First-principles data

C2 adsorbed on the Ru/Si-terminated (110) facet of RuSi with CsCl-type structure at an Si precoverage of 12.3 per nm², cell cross-section 0.97 nm^2; rev-vdW-DF2 (remark: this method missed its lab check on clean surfaces; the surface itself rearranges); formation energy (against CH4(g) and H2(g)) 3.85 eV; change in adsorption energy from the clean surface (positive if weaker) -0.47 eV
SiH3 adsorbed on Si-terminated NiSi2(111) precovered with 15.6 Ni per nm², 1.15 nm² cell; RPBE//rev-vdW-DF2 (remark: the same calculation in rev-vdW-DF2 missed its lab check on clean surfaces); formation energy (against SiH4(g) and H2(g)) -1.17 eV; change in adsorption energy from the clean surface (positive if weaker) -0.88 eV
SiH2CH3 on the Co/Si-terminated (100) surface of CoSi at an initial PF3 coverage of 4.3 nm⁻², cell cross-section 1.17 nm^2; RPBE//rev-vdW-DF2 (remark: the same calculation in rev-vdW-DF2 missed its lab check on clean surfaces); formation energy (against CH4(g), SiH4(g) and H2(g)) 0.56 eV; change in adsorption energy from the clean surface (positive if weaker) 0.81 eV
adsorbed CH2 on the Ni-terminated δ-phase Ni2Si(100) slab (lattice parameters b < a < c) with a preadsorbed CH3 coverage of 7.6 nm⁻², cell cross-section 1.05 nm^2; r²SCAN+rVV10//rev-vdW-DF2 (remark: the same calculation in rev-vdW-DF2 missed its lab check on clean surfaces; the search may have missed a lower arrangement of the layer); formation energy (against CH4(g) and H2(g)) 1.91 eV; change in adsorption energy from the clean surface (positive if weaker) 0.90 eV
interstitial C near the interface of SiO2 on 4H-SiC(1-100), 1.1 Å into the amorphous SiO2 from interface 1, bonded to 1 C + 1 O at charge +2, bonded to 1 O at charge -2, Fermi level at the VBM of 4H-SiC, against graphite; r2SCAN (remark: one site in one model; includes a wider rearrangement of the stack; its rebonding leaves an atom further out short of a bond; not checked against measurements); formation energy (charge +1) -0.27 eV; formation energy (charge 0) 0.88 eV; formation energy (charge -1) 3.21 eV; formation energy (charge -2) 6.20 eV
CHCHCCHCH on Ir(100); RPBE//rev-vdW-DF2 (remark: the same calculation in rev-vdW-DF2 missed its lab check); formation energy (against CH4(g) and H2(g)) 4.92 eV
near-interface H_i at the GaAs(001)/pseudomorphic Al0.25Ga0.75As interface, 7.0 Å into the GaAs from interface 2, bonded to 1 As + 1 Ga at charge +1, bonded to 1 Ga at charge -1, Fermi level at the VBM of GaAs, against H2 molecules; HISS (remark: one site in one model; not checked against measurements); formation energy (charge +1) 0.65 eV; formation energy (charge 0) 2.08 eV
interstitial H near the interface of SiO2 on Ge(001), 4.2 Å into the Ge from interface 2, bonded to 2 Ge at charge +1, bonded to 1 Ge at charge -1, Fermi level at the VBM of Ge, against H2 molecules; r2SCAN (remark: one site in one model; its depth differs with its charge; not checked against measurements); formation energy (charge +1) 1.15 eV; formation energy (charge -1) 1.51 eV
C2H5 adsorbed on Mo(110) precovered with 1.8 CH2CHCHCH2 per nm², 1.12 nm² cell; optB88-vdW//rev-vdW-DF2 (remark: the same calculation in rev-vdW-DF2 missed its lab check on clean surfaces; the layer has a lower arrangement that the search missed); formation energy (against CH4(g) and H2(g)) 0.64 eV; change in adsorption energy from the clean surface (positive if weaker) 0.15 eV
HCOO on O-precovered Ru(0001) (5.9 O/nm²), cell cross-section 1.02 nm^2; r²SCAN+rVV10//rev-vdW-DF2 (remark: the same calculation in rev-vdW-DF2 missed its lab check on clean surfaces); formation energy (against H2O(g), CH4(g) and H2(g)) 0.96 eV; change in adsorption energy from the clean surface (positive if weaker) 0.22 eV
Rh adatom on the Si-terminated (011) facet of RhSi in the MnP structure type, with lattice parameters b < a < c and 7.6 Cl atoms per nm² preadsorbed, cell cross-section 1.58 nm^2; r²SCAN+rVV10//rev-vdW-DF2 (remark: the same calculation in rev-vdW-DF2 missed its lab check on clean surfaces; the surface itself rearranges); formation energy (against Rh(s)) 0.22 eV; change in adsorption energy from the clean surface (positive if weaker) -0.54 eV
silver interstitial close to the amorphous Al2O3/amorphous InGa3Zn2O8 interface, 1.5 Å into the amorphous InGa3Zn2O8 from interface 2, bonded to 4 O at charge +3, bonded to 3 O + 1 Zn at charge +1, Fermi level at the VBM of amorphous InGa3Zn2O8, against fcc Ag; HISS (remark: one site in one model; includes a wider rearrangement of the stack; a hybrid's energy for a metal is a doubtful reference; not checked against measurements); formation energy (charge +1) -2.05 eV
Al(N(CH3)2)(iPr-amd) adsorbed on Al-terminated NiAl(100), iPr-amd: N,N'-diisopropylacetamidinate; rev-vdW-DF2 (remark: this method missed its lab check); formation energy (against Al(s), CH4(g), NH3(g) and H2(g)) 4.82 eV
Al(CH3O)Cl adsorbed on Al-terminated D023-ZrAl3(110); optB88-vdW//rev-vdW-DF2 (remark: the same calculation in rev-vdW-DF2 missed its lab check); formation energy (against Al(s), CH4(g), H2O(g), HCl(g) and H2(g)) -2.72 eV
nitrogen vacancy near the interface of (0001)-oriented GaN with Al2SiO5, 0.8 Å into the GaN from interface 2, the N face, (000-1), of GaN against Al2SiO5, at a site bonded to 3 Ga + 1 Si, Fermi level at the VBM of GaN, against N2 molecules; HISS (remark: one site in one model; includes a wider rearrangement of the stack; not checked against measurements); formation energy (charge +3) -2.76 eV; formation energy (charge +2) -1.59 eV; formation energy (charge +1) -0.51 eV; formation energy (charge 0) 3.37 eV
Pt(CH2CHCH2)(CH2CHCH) adsorbed on Pt(111); optB88-vdW//rev-vdW-DF2 (remark: the same calculation in rev-vdW-DF2 missed its lab check); formation energy (against Pt(s), CH4(g) and H2(g)) 4.79 eV
Hf on Si's site near the interface of HfO2 on Si(001), 8.1 Å into the Si from interface 2, the lower (001) face of Si against HfO2, at a site bonded to 4 Si, Fermi level at the VBM of Si, against hcp Hf and Si; HSE06 (remark: one site in one model; includes a wider rearrangement of the stack; its depth differs with its charge; a hybrid's energy for a metal is a doubtful reference; not checked against measurements); formation energy (charge +2) 2.71 eV; formation energy (charge +1) 2.86 eV
an interstitial N2 molecule in amorphous In-Ga-Zn oxide (In:Ga:Zn = 5:1:6), at a site beside a void where it rests at charge 0 as an N2 molecule, with N bonded to Zn at 2.49 Å, and N bonded to no metal, Fermi level at the conduction band minimum, against N2 gas; r2SCAN (remark: a learned potential made the glass; not checked against measurements; without dispersion; one site in one model); formation energy (charge 0) 0.49 eV
interstitial H near the interface of orthorhombic Hf0.5Zr0.5O2(100) on amorphous Al2O3, 1.4 Å into the amorphous Al2O3 from interface 1, bonded to 1 O at charge +1, bonded to 1 Hf + 1 Zr at charge -1, Fermi level at the VBM of orthorhombic Hf0.5Zr0.5O2, against H2 molecules; r2SCAN (remark: one site in one model; its depth differs with its charge; not checked against measurements); formation energy (charge +1) -2.86 eV; formation energy (charge -1) 4.00 eV
interstitial Zn near a-SiO2 on a-InGaZnO4, model 2, 3.9 Å into the amorphous SiO2 from interface 2, bonded to 3 O at charge +2, unbonded at charge 0, Fermi level at the VBM of amorphous InGaZnO4, against hcp Zn; HSE06 (remark: one site in one model; not converged with the cell's size; its depth differs with its charge; a hybrid's energy for a metal is a doubtful reference; not checked against measurements); formation energy (charge +2) -5.90 eV
CHCHCHC adsorbed on Al/Ru-terminated RuAl(110); RPBE//rev-vdW-DF2 (remark: the same calculation in rev-vdW-DF2 missed its lab check); formation energy (against CH4(g) and H2(g)) 5.27 eV
Ga-on-As substitution close to the HfO2/GaAs(110) heterointerface, 5.2 Å into the GaAs from interface 1, the upper (110) face of GaAs against HfO2, at a site bonded to 4 Ga, Fermi level at the VBM of GaAs, against α-Ga and grey As; r2SCAN (remark: one site in one model; not checked against measurements); formation energy (charge +1) 2.58 eV; formation energy (charge 0) 2.48 eV; formation energy (charge -1) 2.64 eV; formation energy (charge -2) 3.07 eV
interface-adjacent O vacancy for o-HfO2(100) on a-Al2O3, 2.8 Å into the orthorhombic HfO2 from interface 2, at a site bonded to 4 Hf, Fermi level at the VBM of orthorhombic HfO2, against O2 molecules; r2SCAN (remark: one site in one model; a nearby site is lower; a lower state of another sort isn't counted; not checked against measurements); formation energy (charge +2) 0.49 eV
CH2CC adsorbed on Al/Cu-terminated θ-CuAl2(101); RPBE//rev-vdW-DF2 (remark: the same calculation in rev-vdW-DF2 missed its lab check); formation energy (against CH4(g) and H2(g)) 5.26 eV
interstitial O near the interface of amorphous Al2O3 on amorphous In3GaZn2O8, 1.4 Å into the amorphous Al2O3 from interface 2, bonded to 1 Al + 2 O at charge +2, bonded to 3 Al + 1 In at charge -2, Fermi level at the VBM of amorphous In3GaZn2O8, against O2 molecules; r2SCAN (remark: one site in one model; includes a wider rearrangement of the stack; not checked against measurements); formation energy (charge -2) 2.10 eV
vacant Si site near the boundary between SiO2 and a Si(111) substrate, 1.5 Å past interface 2 into silicon, position bonded to 4 Si, electron chemical potential at the Si VBM, atomic chemical potential from Si; r2SCAN (remark: one site in one model; a nearby site is lower; a lower state of another sort isn't counted; not checked against measurements); formation energy (charge -2) 5.47 eV
SiH adsorbed on the Si-terminated Mo3Si(110) surface precovered with 14.8 Si atoms/nm², cell cross-section 1.35 nm^2; optB88-vdW//rev-vdW-DF2 (remark: the same calculation in rev-vdW-DF2 missed its lab check on clean surfaces; an adsorbed state may be short-lived; the layer has a lower arrangement that the search missed); formation energy (against SiH4(g) and H2(g)) 0.19 eV; change in adsorption energy from the clean surface (positive if weaker) 0.74 eV
interstitial O atom near the interface of a Si2N2O layer on Si(001), interface 2, 0.3 Å into the Si, coordinated by 2 Si in charge state 0 and 2 Si in charge state -2, Fermi level at the valence-band maximum of Si, relative to the O2 molecule; HISS (remark: one site in one model; not checked against measurements); formation energy (charge 0) -3.70 eV
oxygen atom on rhodium (111) at a Me-amd precoverage of 2.5 per nm², 1.57 nm² cell, Me-amd: N,N'-dimethylacetamidinate; RPBE//rev-vdW-DF2 (remark: the same calculation in rev-vdW-DF2 missed its lab check on clean surfaces); formation energy (against H2O(g) and H2(g)) 0.62 eV
interstitial Si near the interface of Si4O5N2 on Si(001), 0.3 Å into the amorphous Si4O5N2 from interface 1, bonded to 1 N + 3 Si at charge +2, bonded to 1 O + 2 Si at charge -2, Fermi level at the VBM of Si, against Si; HSE06 (remark: one site in one model; includes a wider rearrangement of the stack; a charge may be bound only by the small cell; not checked against measurements); formation energy (charge -1) 3.23 eV
Ti(CH2)Cl3 adsorbed on the Si/Ti-terminated Ti5Si3(0001) surface; rev-vdW-DF2 (remark: this method missed its lab check; the program warned about an electronic state); formation energy (against Ti(s), CH4(g), HCl(g) and H2(g)) -5.72 eV
H_O in a-InGaSnZnO (In:Ga:Sn:Zn = 2:1:1:2), averaged across sites, EF at the CBM, relative to half the O2 and half the H2 energies; HSE06 (remark: a learned potential made the glass; not checked against measurements); formation energy (charge +1) 2.96 eV